optB88-vdW//r²SCAN+rVV10 predicts that the reaction Si-H* + SiCl4 → Si-SiCl3* + HCl on (110)-oriented silicon terminated with one hydrogen per topmost surface atom (1.25 nm² supercell) (remark: r2SCAN+rVV10 missed its lab check on barriers) has an activation barrier relative to the adsorbed state of 2.67 eV and an apparent barrier (transition state vs. separated reactants) of 2.25 eV.
optB88-vdW//r²SCAN+rVV10 gives the reaction O-H* + Hf(NMe2)4 → O-Hf(NMe2)3* + HNMe2 (Hf(NMe2)4 = tetrakis(dimethylamido)hafnium) at a full inhibitor layer of pyrrole (bound by pyrrole + OH* → C4H4N* + H2O; 3.3 per nm²) on amorphous HfO2 surface with an OH density of 6.7 nm⁻² (1.19 nm² supercell) (remark: not checked against measurements; an unconfirmed saddle; one patch of a glass that a learned potential made) an apparent barrier (transition state vs. separated reactants) of -0.40 eV, an activation barrier relative to the adsorbed state of 0.85 eV and a transition-state energy difference between the inhibited and uninhibited surfaces (inhibited − uninhibited, each at its best site) of 1.62 eV.
HSE06 at r²SCAN's lattice predicts that Al on Hf's site next to interstitial H in HfZrO4 (Pc) (polar orthorhombic phase, Hf and Zr in alternate (001) planes, charge 0, C1 symmetry, local vibrational mode: the highest of 2, mainly a stretch of O-H) has a harmonic vibrational frequency of 3579 cm^-1.
ωB97M-V//r²SCAN+rVV10 predicts that the etch reaction 1/2 Al2O3(s) + 3 HCl(g) + 2 CO(g) → AlCl3(CO)2(g) + 1.5 H2O(g) of bulk Al2O3 crystal (R-3c) (remark: only r2SCAN+rVV10 has a lab check's verdict; the last uptake includes an O atom's return to its site) has an overall ΔE per removed atom of 0.90 eV.
r²SCAN+rVV10//rev-vdW-DF2 predicts that solid Zn(C8H11N2)(Et) (C8H11N2 has SMILES CC(C)N=Cc1ccc[n-]1) (crystalline molecular solid, P21/c symmetry, primitive-cell Z = 4) (remark: the same calculation in rev-vdW-DF2 missed its lab check on differences between like compounds) has a static energy of sublimation ΔE_sub, phonons and molecular vibrations excluded of 115.5 kJ mol⁻¹ and an estimated sublimation enthalpy ΔH_sub at 298 K (static ΔE_sub − 2RT) of 110.6 kJ mol⁻¹.
r²SCAN-D4/SMD//B3LYP-D4 with no outer waters and a literature proton hydration energy predicts that the aqueous equilibrium C2H6NO2⁺ ⇌ C2H5NO2 + H⁺ (ligand, in any protonation state: acetohydroxamate) (remark: the same calculation in ωB97M-V/SMD missed its lab check; the method's mean absolute error on like measurements is 3.4 log units) has a pKa (25 °C) of -5.4.
DD-RSH-CAM predicts that a Mg-on-In substitution (Mg_In) in ordered In0.125Al0.875N (Cm) (ordered phase of the alloy) (remark: this method missed its lab check) has an acceptor ionization energy (0/−1) of 1.25 eV and a (0/−1) acceptor level below the conduction band of 3.98 eV.
rev-vdW-DF2 gives the band of the Si-O stretch of OH bonded to Mo and Si (mixed with the motion of the slab's own bonds; one mode per cell) at the reacting site after the step Mo(CO)6 → Mo(CO)5* + CO on α-cristobalite SiO2(101) with 4.9 single silanols per nm² (1.6 nm² cell) (remark: not checked against measurements; the product may have lower forms) an absolute IR intensity A per cell (E-field perpendicular to the surface) of 120 km/mol.
RPBE//rev-vdW-DF2 gives SiH2OH* → SiHOH* + H* on Ru(0001) (remark: not checked against measurements; a bond is so stretched that an adsorbate may be little more than its pieces) a ΔE_rxn (species adsorbed separately) of -0.30 eV.
scalar-relativistic ωB97M-V gives an isolated neutral Kr–Kr atom pair (zero of energy at infinitely separated atoms, lowest electronic state obtained) (remark: the same calculation in r2SCAN missed its lab check on noble gases' repulsion below 80 eV) a two-body interaction energy at 1.3 Å separation of 64.94 eV, a two-body interaction energy at 1.4 Å separation of 47.80 eV, a two-body interaction energy at 1.5 Å separation of 36.34 eV, a two-body interaction energy at 1.6 Å separation of 27.65 eV, a two-body interaction energy at 1.8 Å separation of 15.52 eV and a two-body interaction energy at 2 Å separation of 8.606 eV.
PBE0-D3(BJ)//ωB97X-D3(BJ) predicts that the gas-phase dissociative ionization e⁻ + CMe4 → tBu⁺ + CH3 + 2 e⁻ (parent molecule: neopentane) has a thermochemical threshold Eth(0 K) of 10.22 eV.
r²SCAN+rVV10 predicts that the reaction Si-C + H2 → Si-H + H-C of one molecule with one Si-C bond in organosilicate glass (SiCOH) with 25% of its bridges as Si-CH2-Si (Si32C16O48H32 model) (after reaction at a single typical site (originally: bond length 1.86 Å, attacked Si with 2 O and 2 C neighbors, departing C with 2 H and 2 Si at 107°, 110° and 115° to the bond)) (remark: the glass is a bond-switching model) has a net atomic charge on the attacked Si (Bader) of 3.03 e, a Bader effective charge of the departing C atom of -0.70 e, a net atomic charge of the molecule's attacking H from Bader analysis of -0.67 e and a partial charge (Bader) on the transferred H of 0.01 e.
PBE0-D3(BJ) on r²SCAN+rVV10 geometries predicts that the reaction Al-O + H2O → Al-OH + H-O of one molecule with one Al-O bond in Al3O3N in non-crystalline form (one representative bond, length 1.72 Å, reacting Al center with 3 O and 1 N neighbors, departing O with 3 Al at 109° and 144° relative to the bond) (remark: a learned potential made the glass) has a calculated Γ-point band gap of the cell before the molecule is introduced of 5.47 eV and a calculated reactant-state energy gap of the cell at the Gamma point (molecule alongside) of 5.53 eV.
unimolecular rate theory on ωB97M(2)//PBE0-D3(BJ) gives gaseous CH3CH(CH3)NHCCH (10 Pa in N2 diluent (100 Pa)) (remark: the same calculation in ωB97M-V missed its lab check on main-group rates; faster routes may be missing) a log10(k_max / s⁻¹) for total one-step unimolecular decomposition at 100 °C, with k_max an upper bound of -21.7, a log10(k_max / s⁻¹) for total one-step unimolecular decomposition at 200 °C, with k_max an upper bound of -12.9, a log10(k_max / s⁻¹) for total one-step unimolecular decomposition at 300 °C, with k_max an upper bound of -7.2, a log10(k_max / s⁻¹) for total one-step unimolecular decomposition at 400 °C, with k_max an upper bound of -3.2 and a lower bound on the temperature at which the total one-step unimolecular decomposition rate reaches 0.01 s⁻¹ of 435 °C.
r²SCAN+rVV10 gives the band of the rock of CH3 bonded to N (the highest in wavenumber of 3 such; 3 modes per cell) at the reacting site after the step N-H* + Hf(NMe2)4 → N-Hf(NMe2)3* + HNMe2 on β-Si3N4(0001) with 6.0 NH2/nm² and 6.0 NH/nm² (cell area 1.5 nm²) (remark: such values missed their lab check in r2SCAN+rVV10; the product may have lower forms) a harmonic frequency ω of the band's lowest-frequency mode of 1251 cm^-1, an upper end of the band's harmonic frequency range of 1267 cm^-1, a harmonic vibrational frequency for an electric field normal to the surface of 1265 cm^-1 and a harmonic frequency ω as probed by a surface-parallel IR field of 1258 cm^-1.
optB88-vdW//rev-vdW-DF2 predicts that O* on Ir(111) with 2.9 pre-adsorbed CH2CHCH2* per nm² (surface cell area 1.03 nm²) (remark: the same calculation in rev-vdW-DF2 missed its lab check on clean surfaces) has a formation energy relative to H2O(g) and H2(g) of 0.30 eV and a ΔE_ads relative to the clean surface (positive = weaker adsorption) of -0.10 eV.
r²SCAN gives the polar Pca2₁ phase of HfO2 with 6.25 cat.% Ce (biaxially strained (0%) (111) film, single Hf30Ce2O64 SQS, coherent polarization reversal, O-crossing path through Pbcm (cation planes traversed)) (remark: the same calculation in r2SCAN+rVV10 missed its lab check; real films switch at far lower fields) an intrinsic Ec from the steepest slope of the path (forward) of 18.0 MV/cm and a theoretical intrinsic coercivity from the steepest slope of the polarization-reversal path, backward of 18.1 MV/cm.
r²SCAN+rVV10 gives a lone Mo adatom on 3% biaxially compressed Rh(111) (remark: this method missed its lab check on metal adatoms; the slab's magnetism may be an artefact) an adatom adsorption energy E_ads (gas-phase atom as zero, negative if bound) of -4.269 eV.
r²SCAN+rVV10//rev-vdW-DF2 predicts that *CH3CC → *CH2CC + *H on theta-CuAl2(001) (Al-terminated) (remark: the same calculation in rev-vdW-DF2 missed its lab check; the surface itself rearranges) has a reaction barrier measured from the adsorbed reactant of 1.21 eV.
CCSD(T)//ωB97X-D3(BJ) predicts that dissociative ionization of gas-phase HSO2 by electron impact to give SO2⁺ + H + 2e⁻ (remark: not checked against measurements) has a thermochemical threshold Eth(0 K) of 12.99 eV.
r²SCAN predicts that the polar Pca2₁ phase of Hf0.5Zr0.5O2 with 6.25 cat.% Ti (biaxially strained (-3%) (001) film, single Hf15Zr15Ti2O64 SQS, coherent polarization reversal, O-crossing path through Pbcm (cation planes traversed)) (remark: the same calculation in r2SCAN+rVV10 missed its lab check; real films switch at far lower fields) has an intrinsic Ec from the steepest slope of the path (forward) of 16.1 MV/cm and a theoretical intrinsic coercivity from the steepest slope of the polarization-reversal path, backward of 15.8 MV/cm.
CCSD(T)//ωB97X-D3(BJ) gives the gas-phase dissociative electron attachment e⁻ + PCl2(OEt) → PCl(OEt) + Cl⁻ (remark: not checked against measurements) a thermochemical threshold Eth(0 K) of 0.03 eV.
rev-vdW-DF2 gives the reaction CH2NH* → CHNH* + H* on Al-terminated Al3Ta(110) (remark: this method missed its lab check) a reaction barrier measured from the adsorbed reactant of 1.04 eV and a saddle-point energy with respect to the gaseous reactant of -0.54 eV.
LAK on r²SCAN geometries predicts that a Ga atom (bonded to 5 O; 3.09 Å from the defect) at interstitial H (charge -1; as H on metal; nearest metals Ga at 1.6 Å, Ga at 2.3 Å, Ga at 2.6 Å, Ga at 2.7 Å and Ga at 3.1 Å) in am-Ga2O3 (remark: such values missed their lab check; a learned potential made the glass; usually not the lowest form at this charge; includes a lasting rearrangement of the glass) has a C_Q (e²qQ/h) of ⁷¹Ga of 14.1 MHz.